Calculated properties

## RbLaS2 (R-3m, No. 166)
GGA-PBEsol results
calculated E_g (direct): 2.708 eV